DFT results

Compound	Space group	System	Functional	Remark	Result
Ir (iridium)	Fm-3m	substrate-free layer, 1.16 nm thick, parallel to the (100) plane, 6 atomic layers thick, top surface covered by an ordered oxygen overlayer at 6.7 atoms nm⁻², T = 300 K, current ∥ [001]	DFT (r2SCAN)	not checked against measurements	ballistic conductance per width 19.8 G₀/nm; ballistic conductance per cross-sectional area 1.32 ×10¹⁵ S/m²; ratio to the bulk's ballistic conductance per area 0.655; ratio to the bulk's conductivity (at the same constant relaxation time) 0.384; ratio to the clean film's ballistic conductance (along the same crystal direction) 0.764
RuAl (ruthenium monoaluminide)	Pm-3m	substrate-free layer, 1.05 nm thick, parallel to the (110) plane, 5 atomic layers thick, top surface covered by an ordered hydrogen overlayer at 7.9 atoms nm⁻², T = 300 K, current ∥ [1-10]	PBEsol on rescaled r2SCAN geometries	not checked against measurements; functionals differ widely on its moments	ballistic conductance per width (Fermi level shifted by -0.2 eV) 13.2 G₀/nm; ballistic conductance per width (Fermi level shifted by -0.1 eV) 11.6 G₀/nm; ballistic conductance per width (Fermi level shifted by +0.1 eV) 8.72 G₀/nm; ballistic conductance per width (Fermi level shifted by +0.2 eV) 7.84 G₀/nm
TaN (tantalum(III) nitride)	P-6m2	substrate-free layer, 1.76 nm thick, parallel to the (11-20) plane, thickness 12 ML, temperature 300 K, current direction [0001]	PBEsol on rescaled r2SCAN geometries	not checked against measurements	ballistic conductance per width (Fermi level shifted by -0.2 eV) 7.28 G₀/nm; ballistic conductance per width (Fermi level shifted by -0.1 eV) 6.93 G₀/nm; ballistic conductance per width (Fermi level shifted by +0.1 eV) 6.66 G₀/nm; ballistic conductance per width (Fermi level shifted by +0.2 eV) 6.96 G₀/nm
NiAl	Pm-3m	free-standing 1.29 nm thick (100) film, 9 atomic layers, both faces Al-terminated, 300 K, current along [010]	RPBE on rescaled r2SCAN geometries	not checked against measurements	ballistic conductance per width (Fermi level shifted by -0.2 eV) 17.2 G₀/nm; ballistic conductance per width (Fermi level shifted by -0.1 eV) 16.0 G₀/nm; ballistic conductance per width (Fermi level shifted by +0.1 eV) 16.7 G₀/nm; ballistic conductance per width (Fermi level shifted by +0.2 eV) 17.2 G₀/nm
Al3Sc	Pm-3m	free-standing 1.89 nm thick (111) film, 8 atomic layers, with 3.5 F atoms/nm² adsorbed in an ordered layer on the top face, 300 K, current along [10-1]	DFT (r2SCAN)	not checked against measurements	ballistic conductance per width 8.06 G₀/nm; ballistic conductance per cross-sectional area 0.331 ×10¹⁵ S/m²; ratio to the bulk's ballistic conductance per area 0.579; ratio to the bulk's conductivity (at the same constant relaxation time) 0.300; ratio to the clean film's ballistic conductance (along the same crystal direction) 0.859
Au	Fm-3m	free-standing 1.86 nm thick (100) film, 9 atomic layers, 300 K, current along [011]	RPBE on rescaled r2SCAN geometries	not checked against measurements	ballistic conductance per width (Fermi level shifted by -0.2 eV) 20.3 G₀/nm; ballistic conductance per width (Fermi level shifted by -0.1 eV) 20.4 G₀/nm; ballistic conductance per width (Fermi level shifted by +0.1 eV) 20.5 G₀/nm; ballistic conductance per width (Fermi level shifted by +0.2 eV) 20.9 G₀/nm
CuAl2 (copper dialuminide)	I4/mcm	substrate-free layer, 0.37 nm thick, parallel to the (101) plane, slab of 6 atomic planes cleaved to leave Al 0.34 Å above the underlying Cu plane on each face, conduction along [010] at 300 K	PBEsol on rescaled r2SCAN geometries	not checked against measurements	ballistic conductance per width 4.16 G₀/nm; ballistic conductance per cross-sectional area 0.858 ×10¹⁵ S/m²; ratio to the bulk's ballistic conductance per area 0.899; ratio to the bulk's conductivity (at the same constant relaxation time) 0.589
MoSi2 (moly disilicide)	I4/mmm	substrate-free layer, 1.81 nm thick, parallel to the (110) plane, 8 atomic layers thick, top surface covered by an ordered nitrogen overlayer at 5.6 atoms nm⁻², T = 300 K, current ∥ [1-1-1]	DFT (r2SCAN)	not checked against measurements	ballistic conductance per width 4.90 G₀/nm; ballistic conductance per cross-sectional area 0.209 ×10¹⁵ S/m²; ratio to the bulk's ballistic conductance per area 1.55; ratio to the bulk's conductivity (at the same constant relaxation time) 0.800; ratio to the clean film's ballistic conductance (along the same crystal direction) 0.766
CoSi2 (cobalt disilicide)	Fm-3m	substrate-free layer, 0.51 nm thick, parallel to the (111) plane, 5 atomic planes, both surfaces truncated at the Si plane 1.53 Å above the next Si plane, current in the [10-1] direction at 300 K	RPBE on rescaled r2SCAN geometries	not checked against measurements	ballistic conductance per width 5.78 G₀/nm; ballistic conductance per cross-sectional area 0.864 ×10¹⁵ S/m²; ratio to the bulk's ballistic conductance per area 1.10; ratio to the bulk's conductivity (at the same constant relaxation time) 0.935
Rh (elemental rhodium)	Fm-3m	substrate-free layer, 1.14 nm thick, parallel to the (100) plane, 6 atomic layers thick, top surface covered by an ordered hydrogen overlayer at 6.9 atoms nm⁻², T = 300 K, current ∥ [011]	DFT (r2SCAN)	not checked against measurements	ballistic conductance per width (Fermi level shifted by -0.2 eV) 21.1 G₀/nm; ballistic conductance per width (Fermi level shifted by -0.1 eV) 20.4 G₀/nm; ballistic conductance per width (Fermi level shifted by +0.1 eV) 20.0 G₀/nm; ballistic conductance per width (Fermi level shifted by +0.2 eV) 20.9 G₀/nm
RhAl (rhodium aluminide)	Pm-3m	substrate-free layer, 4 nm thick, parallel to the (110) plane, thickness 19 ML, temperature 300 K, current direction [1-10]	RPBE on rescaled r2SCAN geometries	not checked against measurements	ballistic conductance per width 19.1 G₀/nm; ballistic conductance per cross-sectional area 0.364 ×10¹⁵ S/m²; ratio to the bulk's ballistic conductance per area 0.869; ratio to the bulk's conductivity (at the same constant relaxation time) 0.749
PtAl	P213	free-standing 1.69 nm thick (111) film, 24 atomic layers, unlike faces with the top one Pt-terminated and cut 0.87 Å above the next Al layer, 300 K, current along [1-21]	DFT (r2SCAN)	not checked against measurements	ballistic conductance per width 4.21 G₀/nm; ballistic conductance per cross-sectional area 0.193 ×10¹⁵ S/m²; ratio to the bulk's ballistic conductance per area 0.963; ratio to the bulk's conductivity (at the same constant relaxation time) 0.505
NbAs (niobium monoarsenide)	I41md	substrate-free layer, 0.59 nm thick, parallel to the (001) plane, 4-atomic-layer asymmetric slab, ordered Cl adsorption on the Nb-terminated top side at 8.3 × 10¹⁴ atoms/cm², 300 K, conduction along the low-conductance in-plane <100> axis	DFT (r2SCAN)	not checked against measurements	ballistic conductance per width (Fermi level shifted by -0.2 eV) 3.19 G₀/nm; ballistic conductance per width (Fermi level shifted by -0.1 eV) 2.55 G₀/nm; ballistic conductance per width (Fermi level shifted by +0.1 eV) 1.98 G₀/nm; ballistic conductance per width (Fermi level shifted by +0.2 eV) 1.95 G₀/nm
Nb	Im-3m	free-standing 0.67 nm thick (111) film, 7 atomic layers, 300 K, current along [10-1]	RPBE on rescaled r2SCAN geometries	not checked against measurements; functionals differ widely on its moments	ballistic conductance per width 5.93 G₀/nm; ballistic conductance per cross-sectional area 0.680 ×10¹⁵ S/m²; ratio to the bulk's ballistic conductance per area 0.371; ratio to the bulk's conductivity (at the same constant relaxation time) 0.210
Ta	Im-3m	free-standing 1.15 nm thick (111) film, 12 atomic layers, 300 K, current along [1-21]	PBEsol on rescaled r2SCAN geometries	not checked against measurements; functionals differ widely on its moments	ballistic conductance per width 8.96 G₀/nm; ballistic conductance per cross-sectional area 0.610 ×10¹⁵ S/m²; ratio to the bulk's ballistic conductance per area 0.338; ratio to the bulk's conductivity (at the same constant relaxation time) 0.117
Pt	Fm-3m	free-standing 1.13 nm thick (111) film, 5 atomic layers, 300 K, current along [1-21]	r2SCAN on rescaled PBEsol geometries	not checked against measurements	ballistic conductance per width 26.1 G₀/nm; ballistic conductance per cross-sectional area 1.78 ×10¹⁵ S/m²; ratio to the bulk's ballistic conductance per area 0.864; ratio to the bulk's conductivity (at the same constant relaxation time) 0.703